First-principles data

Formula & Symmetry & Case & Method & Remark & Result \\
\hline
Ti$_2$MgN & C2/m, No. 12 & lattice fixed to that of MgZr$_2$N & r2SCAN+rVV10 & - & density of states within about 0.2 eV of the Fermi level 0.773 states/eV per atom; mean Fermi velocity 2.625 10⁵ m/s \\
GaAlAu$_2$Ba & Pmm2, No. 25 & applied [010]–[001] shear of +3.6% & SCAN & - & density of states within about 0.2 eV of the Fermi level 0.540 states/eV per atom \\
Zn$_3$CoLa & Pm$\bar{3}$m, No. 221 & under 15 GPa & LDA & - & density of states within about 0.2 eV of the Fermi level 0.747 states/eV per atom \\
Hf2ZrVN4 & Pmmm & on the lattice of Hf2ZrTiN4 & PBEsol & - & density of states within about 0.2 eV of the Fermi level 0.439 states/eV per atom; spin polarisation near the Fermi level 18.19 %; shear modulus (Hill average) 154.3 GPa; Young's modulus (Hill average) 385.0 GPa; largest spin moment on one atom 1.095 μB; Poisson's ratio (Hill average) 0.247 \\
Ni$_2$ZrGe & P6$_3$/mmc, No. 194 & - & LDA & - & density of states within about 0.2 eV of the Fermi level 0.722 states/eV per atom \\
Ta3W2Mo3 & Immm & +2.4% uniaxial strain along [010] & OFR2 & - & density of states within about 0.2 eV of the Fermi level 0.481 states/eV per atom \\
epsilon-TiO & - & ε$_{biax}$ = -0.75% in the (0001) plane & HSE06 & - & density of states within about 0.2 eV of the Fermi level 0.053 states/eV per atom; energy relative to the unstrained cell 1.783 meV/atom; mean in-plane stress, positive in tension -3.495 GPa \\
Al$_5$Ni$_4$Pt & P4/m, No. 83 & ε$_{biax}$ = -1% in the (001) plane & PBEsol & - & density of states within about 0.2 eV of the Fermi level 0.407 states/eV per atom; energy relative to the unstrained cell 1.177 meV/atom; mean in-plane stress, positive in tension -1.162 GPa \\
GaNi$_5$P & P4/mmm, No. 123 & - & LDA & - & density of states within about 0.2 eV of the Fermi level 0.169 states/eV per atom \\
Ga$_5$IrNb & P4/mmm, No. 123 & under 10 GPa & r2SCAN & - & density of states within about 0.2 eV of the Fermi level 0.418 states/eV per atom \\
SnAlZnSc & Pmmm, No. 47 & - & HSE12s & - & density of states within about 0.2 eV of the Fermi level 0.395 states/eV per atom; mean Fermi velocity 6.100 10⁵ m/s; shear modulus (Hill average) 41.64 GPa; Young's modulus (Hill average) 105.5 GPa; Poisson's ratio (Hill average) 0.267; longitudinal speed of sound in a polycrystal 4.837 km/s \\
NiW$_2$ & I4/mcm, No. 140 & - & r2SCAN & - & density of states within about 0.2 eV of the Fermi level 0.975 states/eV per atom \\
Hf2Ir3Ni3 & Pmmm & +1.5% biaxial strain in the (010) plane, other dimensions held & LDA & - & density of states within about 0.2 eV of the Fermi level 0.915 states/eV per atom \\
HfTaNb2W4 & C2/m & - & PBEsol & - & density of states within about 0.2 eV of the Fermi level 0.939 states/eV per atom \\
Y3Pd2Cd & P4/mmm & - & optB86b-vdW & - & density of states within about 0.2 eV of the Fermi level 0.682 states/eV per atom \\
Cd$_4$Ba$_3$Ge$_2$ & C2/m, No. 12 & lattice fixed to that of Ba$_3$Zn$_4$Ge$_2$ & LDA & - & density of states within about 0.2 eV of the Fermi level 0.574 states/eV per atom \\
MgMnRu4Ga2 & P4/mmm & at 7.5 GPa & PBEsol & - & density of states within about 0.2 eV of the Fermi level 0.800 states/eV per atom; spin polarisation near the Fermi level 8.06 %; largest spin moment on one atom 2.407 μB; magnetocrystalline anisotropy (positive for an easy axis) 0.014 meV/atom; magnetocrystalline anisotropy per volume (positive for an easy axis) 0.169 MJ/m³; orbital moment of the most magnetic element 0.029 μB \\
Ta5WMn4 & P4/mmm & - & r2SCAN & - & density of states within about 0.2 eV of the Fermi level 0.461 states/eV per atom \\
Al$_6$Cu$_2$CoAg & P3m1, No. 156 & - & WC & - & density of states within about 0.2 eV of the Fermi level 0.204 states/eV per atom \\
NbZnF$_6$ & Fm$\bar{3}$m, No. 225 & - & PBEsol & doubtful: the average over energy may be far from the value at the Fermi level itself, and can even change the other way & density of states within about 0.2 eV of the Fermi level 1.821 states/eV per atom \\
TaU$_2$ & P6/mmm, No. 191 & - & HSE06 & - & density of states within about 0.2 eV of the Fermi level 0.938 states/eV per atom; mean Fermi velocity 3.485 10⁵ m/s \\
Ni$_2$Co$_3$ & P4/mmm, No. 123 & - & optB88-vdW & - & density of states within about 0.2 eV of the Fermi level 1.164 states/eV per atom; spin polarisation near the Fermi level -73.66 %; largest spin moment on one atom 1.680 μB \\
MgRh4CoGa2 & P4/mmm & - & PBEsol & - & density of states within about 0.2 eV of the Fermi level 0.783 states/eV per atom; spin polarisation near the Fermi level -59.33 %; largest spin moment on one atom 1.968 μB \\
Al$_5$Pt$_2$Ti & I4/mmm, No. 139 & +1.2% uniaxial strain parallel to [100] & LDA & - & density of states within about 0.2 eV of the Fermi level 0.313 states/eV per atom \\
RuLaSi$_2$ & Cmcm, No. 63 & lattice fixed to that of LaFeSi$_2$ & vdW-DF-C09 & - & density of states within about 0.2 eV of the Fermi level 0.557 states/eV per atom \\
Al$_3$Ni$_3$Co$_2$ & Amm2, No. 38 & under 10 GPa & optB88-vdW & - & density of states within about 0.2 eV of the Fermi level 0.672 states/eV per atom; spin polarisation near the Fermi level -44.80 %; largest spin moment on one atom 0.594 μB \\
Co$_3$AlSc$_2$ & R$\bar{3}$m, No. 166 & - & r2SCAN & - & density of states within about 0.2 eV of the Fermi level 1.092 states/eV per atom; shear modulus (Hill average) 55.39 GPa; Young's modulus (Hill average) 147.8 GPa; elastic constant C11 247.5 GPa; elastic constant C12 85.78 GPa; elastic constant C13 111.2 GPa \\
InPd$_6$V & P4/mmm, No. 123 & under 2.5 GPa & rVV10 & - & density of states within about 0.2 eV of the Fermi level 0.595 states/eV per atom; spin polarisation near the Fermi level 45.19 %; largest spin moment on one atom 0.631 μB \\
Pt$_2$NiCo & P$\bar{6}$m2, No. 187 & lattice fixed to that of CoNiCu$_2$ & r2SCAN & - & density of states within about 0.2 eV of the Fermi level 0.911 states/eV per atom; spin polarisation near the Fermi level -68.29 %; largest spin moment on one atom 1.913 μB \\
IrCoLaAsP & C222, No. 21 & - & optB86b-vdW & - & density of states within about 0.2 eV of the Fermi level 0.683 states/eV per atom \\
PtBa$_2$O$_2$F$_2$ & I4/mmm, No. 139 & - & revTPSS & - & density of states within about 0.2 eV of the Fermi level 0.420 states/eV per atom \\
AlCu$_2$Co$_2$Ir & Imm2, No. 44 & - & PBEsol & - & density of states within about 0.2 eV of the Fermi level 1.039 states/eV per atom; spin polarisation near the Fermi level -45.61 %; largest spin moment on one atom 1.229 μB \\